Calculated properties

formula  symmetry  functional  result
Mg2IrSi (magnesium iridium silicide)  P63/mmc  r²SCAN  formation energy from the elements -0.6 eV per atom
Fe5Si (iron silicide)  P-3m1  r²SCAN  shear modulus 50 GPa; Young's modulus 138 GPa
MgCu2SiSe4  Pmn21  HSE06  HSE06 hole complexity factor 1.2; smallest principal hole effective mass (HSE06) 0.36 m_e; largest principal hole effective mass (HSE06) 1.80 m_e; smallest HSE06-calculated vertical energy distance from the hole band to the next band near the VB edge 0.13 eV; assured p-type complexity factor at the HSE06 level 1.2; assured hole density-of-states effective mass (HSE06) 0.87 m_e
Co-Be compound Co3Be5  Im-3m  r²SCAN  total magnetic moment per atom 0.0 Bohr magnetons per atom